Calculations on the complex formed by an O vacancy defect and Hf-site Lu (VO–LuHf) in monoclinic HfO$_2$ with HSE06 yield a magnetic moment (q = +1) of 0 Bohr magnetons, a magnetic moment (q = 0) of 1 Bohr magnetons, a magnetic moment (q = -1) of 0 Bohr magnetons and a magnetic moment (q = -2) of 1 Bohr magnetons.